First-principles data

formula, case, theory, remark, result
a free-standing (10-10) film of 5 cation layers cut from hexagonal (P-3m1) La2O3, "indexed on a 3.9 × 3.9 × 6.1 Å cell, bare", one-shot HSE06 on r2SCAN+rVV10 orbitals and geometries, not checked against measurements; the k-mesh can miss a band edge, surface ionization potential on the side where the vacuum level lies higher 5.67 eV; depth of the valence band maximum below the lower of the two surface vacuum levels 5.64 eV; electron affinity of the surface with the higher vacuum level 1.41 eV; lower-vacuum-level-side electron affinity 1.38 eV; calculated energy band gap (counting any surface states) 4.26 eV
"substrate-free HfO₂ film 6 cation layers thick, cut parallel to the (010) plane of the antipolar Pbca crystal", "indexed on a 10.0 × 5.2 × 5.0 Å cell, with 2 HF taken up on each face per 50 Å² cell", r2SCAN+rVV10, not checked against measurements; sensitive to the arrangement of H; the k-mesh can miss a band edge, E_vac − E_VBM averaged over both surfaces 7.70 eV; χ (mean of both faces) 2.91 eV; calculated energy band gap (counting any surface states) 4.79 eV
freestanding anatase (I41/amd) TiO₂ (101) slab with 6 cation layers, "2×1 cell, bare, doped with 2 Lu for Ti and 1 O vacancy per 39 Å² cell, dopants in the middle layers", r2SCAN+rVV10, not checked against measurements; the k-mesh can miss a band edge; 4f levels left out, surface ionization potential on the side where the vacuum level lies higher 7.73 eV; depth of the valence band maximum below the lower of the two surface vacuum levels 7.23 eV; electron affinity of the surface with the higher vacuum level 5.21 eV; lower-vacuum-level-side electron affinity 4.71 eV; calculated energy band gap (counting any surface states) 2.52 eV
"freestanding (101)-oriented Hf₀.₅Zr₀.₅O₂ thin film 8 cation layers thick, cut from the ferroelectric orthorhombic Pca2_1 phase", "polar axis c, Hf and Zr in alternate planes, with 3 NH3 taken up on each face per 37 Å² cell", one-shot HSE06 on r2SCAN+rVV10 orbitals and geometries, this method missed its lab check; it may have no barrier to the lower form; some molecules are loosely bound and turn easily; sensitive to the arrangement of H; only metastable; the k-mesh can miss a band edge, bulk-referenced IP on the positive side of the polarization 5.13 eV; E_vac − E_VBM(bulk) at the negative polar surface 6.22 eV
"freestanding (101)-oriented ZrO₂ thin film 8 cation layers thick, cut from the ferroelectric orthorhombic Pca2_1 phase", "polar axis c, with 3 NH3 taken up on each face per 37 Å² cell", one-shot HSE06 on r2SCAN+rVV10 orbitals and geometries, not checked against measurements; it may have no barrier to the lower form; sensitive to the arrangement of H; only metastable; the k-mesh can miss a band edge, ionization potential of the negatively polarized surface 5.17 eV; electron affinity (negative polarization face) 1.90 eV
M-phase (P21/c) ZrO₂ (-111) film with 6 layers of metal ions and vacuum on both sides, "bare, doped with 2 La for Zr and 1 O vacancy per 44 Å² cell, dopants in the second cation layer", one-shot HSE06 on r2SCAN+rVV10 orbitals and geometries, not checked against measurements; includes a move of the O vacancy to the surface; the k-mesh can miss a band edge, ionization energy of the surface near the dopants 7.57 eV; χ (surface far from the dopants) 2.41 eV; calculated energy band gap (counting any surface states) 5.18 eV
"free-standing TiO₂ in the rutile structure (P42/mnm, (110) slab, thickness = 6 cation layers)", "2×1 cell, bare, doped with 1 Zr for Ti per 38 Å² cell, dopants in the middle layers", one-shot HSE06 on r2SCAN+rVV10 orbitals and geometries, not checked against measurements; the k-mesh can miss a band edge, surface ionization potential on the side where the vacuum level lies higher 8.42 eV; depth of the valence band maximum below the lower of the two surface vacuum levels 8.20 eV
a free-standing (111) film of 6 cation layers cut from polar orthorhombic (Pca21) Hf0.5Zr0.5O2, "polar axis c, Hf and Zr in alternate planes, with 1 × (OH⁻ added on the positive face and H⁺ added on the negative face), doped with 1 Sr for Hf and 1 O vacancy per 45 Å² cell, dopants in the outermost cation layer at the polarization's positive face", r2SCAN+rVV10, not checked against measurements; includes a lasting rearrangement of the host; sensitive to the arrangement of H; the k-mesh can miss a band edge, ionization energy (IE) of the surface toward which the polarization points 5.98 eV; ionization potential of the negatively polarized surface 6.29 eV; E_ea (positively polarised face) 1.58 eV; electron affinity (negative polarization face) 1.89 eV; calculated energy band gap (counting any surface states) 4.39 eV
free-standing α-PbO₂-type (Pbcn) SnO₂(100) slab with 3 cation layers, "indexed on a 4.7 × 5.7 × 5.2 Å cell, bare", HSE06 on r2SCAN+rVV10 geometries, this method missed its lab check; the k-mesh can miss a band edge, ionisation energy from the bulk band edge (mean of both faces) 9.80 eV
"freestanding (001)-oriented Hf₀.₅Zr₀.₅O₂ thin film 6 cation layers thick, cut from the ferroelectric orthorhombic Pca2_1 phase", "polar axis c, Hf and Zr in alternate planes, 1×2 cell, with 2 × (OH⁻ added on the positive face and H⁺ added on the negative face), doped with 1 Zn for Hf and 1 O vacancy per 53 Å² cell, dopants in the outermost cation layer at the polarization's positive face", one-shot HSE06 on r2SCAN+rVV10 orbitals and geometries, not checked against measurements; the doped film is only metastable; sensitive to the arrangement of H; the k-mesh can miss a band edge, ionization energy (IE) of the surface toward which the polarization points 7.58 eV; ionization potential of the negatively polarized surface 6.57 eV; E_ea (positively polarised face) 2.45 eV; electron affinity (negative polarization face) 1.44 eV; calculated energy band gap (counting any surface states) 5.13 eV
a free-standing (101) film of 6 cation layers cut from rutile (P42/mnm) GeO2, "2×1 cell, with 5 HF taken up on each face per 46 Å² cell", r2SCAN+rVV10, not checked against measurements; some molecules are loosely bound and turn easily; sensitive to the arrangement of H; the k-mesh can miss a band edge, surface ionization potential on the side where the vacuum level lies higher 8.21 eV; depth of the valence band maximum below the lower of the two surface vacuum levels 7.70 eV; electron affinity of the surface with the higher vacuum level 5.32 eV; lower-vacuum-level-side electron affinity 4.80 eV; calculated energy band gap (counting any surface states) 2.90 eV
M-phase (P21/c) Hf₀.₅Zr₀.₅O₂ (-111) film with 6 layers of metal ions and vacuum on both sides, "Hf and Zr in alternate planes, 2×1 cell, bare, doped with 2 Y for Hf and 1 O vacancy per 88 Å² cell, dopants in the second cation layer", r2SCAN+rVV10, not checked against measurements; includes a move of the O vacancy to the surface; the k-mesh can miss a band edge, "ionization energy of the surface near the dopants 6.50 eV; ionization energy I of the face farther from the dopants 6.83 eV; electron affinity (E_vac − E_C), near-dopant face 2.56 eV; χ (surface far from the dopants) 2.89 eV; calculated energy band gap (counting any surface states) 3.94 eV"